ThMnSi (space group P4/nmm) | r²SCAN | magnetic moment per atom: 0.00 μB/atom
Nb7Rh (space group Pm-3) | PBE | magnetic moment per atom: 0.00 μB/atom
Gd3Pt2Au4In3 (space group I4/mmm) | r²SCAN | volume: 20.9 Å³/atom
LuCuMgS3 (space group Cmcm) | r²SCAN | mass density: 5.58 g/cc | energy above the lowest-energy combination of other phases: 96 meV per atom | cohesive energy of the solid: 4.63 eV/atom
Mn$_{2}$NiAuSb$_{2}$ (space group P$\bar{4}$m2) | r²SCAN | E$_{form}$: -0.30 eV/atom
dipotassium hexafluorostannate (K$_{2}$SnF$_{6}$) (space group Fm$\bar{3}$m) | PBE0 | volume: 17.8 Å³/atom
Ba2ZnB6O12 (space group P-1) | G0W0 with the Bethe-Salpeter equation (from r2SCAN) | lowest direct excitonic transition energy from G₀W₀ and the Bethe–Salpeter equation: 6.92 eV | calculated exciton binding energy included in the optical gap: 0.68 eV
NiPtTaTe$_{2}$ (space group Pnma) | r2SCAN+rVV10 | magnetic moment per atom: 0.00 μB/atom
NaLi$_{3}$(SO$_{4}$)$_{2}$ (space group P1) | HSE06 | magnetic moment per atom: 0.00 μB/atom
Rb$_{3}$CoFe$_{3}$O$_{8}$ (space group P1) | r2SCAN+U | volume: 17.7 Å³/atom
AgIBr (space group Cmce) | r2SCAN+rVV10 | volume: 30.1 Å³/atom
RbLiMnO$_{2}$ (space group C2/m) | r²SCAN | site magnetic moment (max.): 3.79 Bohr magnetons | μ$_{0M}$: 0.00 T | energy of the lowest non-ferromagnetic order relative to the ferromagnetic state: -206 meV per magnetic atom
MgPtF$_{6}$ (space group R$\bar{3}$) | HSE06 | calculated energy gap: 4.71 eV
copper(I) perrhenate (CuReO$_{4}$) (space group I$\bar{4}$) | PBE | volume: 26.1 Å³/atom
Ca$_{3}$Ni$_{2}$Be$_{2}$P$_{4}$ (space group P$\bar{3}$m1) | r²SCAN | shear modulus G: 54.8 GPa | Young's modulus: 137 GPa
MgTiSeCl3 (space group P3m1), u: 7.0, double counting: following, kelvin: 600 | PBEsol+DMFT at 600 K with U = 7 eV, paramagnetic | DMFT gap in the paramagnetic phase: 0.0 eV | mass enhancement m*/m from DFT+DMFT: 2.2 | electronic specific heat coefficient γ per formula unit from dynamical mean-field theory: 27.1 mJ/(mol K²) | maximum persistent local moment μ$_{loc}$ (one Cartesian component, paramagnetic DMFT): 0.7 Bohr magnetons | largest equal-time local moment ⟨m_z²⟩^(1/2) from dynamical mean-field theory (DMFT): 1.54 Bohr magnetons